Simulation summary

According to r²SCAN, NaCoGeO4 (space group P-6) has an atomic volume of 9.3 Å3/atom. According to vdW-DF3-opt2, HoAu7 (space group Fm-3m) (remark: 4f levels left out) has a calculated VBM–CBM gap of 0.00 eV. At the GGA-PBEsol level, Co3NiBeB3 (space group P21/m) shows a formation energy from the elements of -0.41 eV atom⁻¹. At the r²SCAN level, Sc4FeCoSi4 (space group Cm) shows a volumetric mass density of 4.17 g/cm³, an atomization energy per atom of 5.19 eV atom⁻¹ and a density of states at the Fermi level of 0.555 per eV per atom.